Simulation summary

magnesium tantalate (MgTa2O6) (No. 65); PBEsol; energy relative to the P42/mnm order 51.11 meV/atom